First-principles data

fcc iridium [Fm-3m, cubic], Mg<sub>Ir</sub>–V<sub>Ir</sub> center, in the lowest-lying minimum on its diffusion path; GGA-PBEsol (remark: this method missed its lab check); Ω<sub>rel</sub>: -3.8 Å³
step in which adsorbed CH<sub>3</sub>C(O)CHC(CH<sub>2</sub>)O and adsorbed O react to give adsorbed CH<sub>2</sub>C(O)CHC(CH<sub>2</sub>)O and adsorbed OH on Ru(10-15); harmonic transition-state theory on RPBE//rev-vdW-DF2; log10 of the forward rate coefficient in s⁻¹ per surface site at 200 °C, for unit coverages of the reactants: -4.4; log10 of the forward rate coefficient in s⁻¹ per surface site at 300 °C, for unit coverages of the reactants: -1.6; log10 of the forward rate coefficient in s⁻¹ per surface site at 400 °C, for unit coverages of the reactants: 0.4; 300 °C reverse rate constant per site at unit coverages, log10(k/s⁻¹): -1.8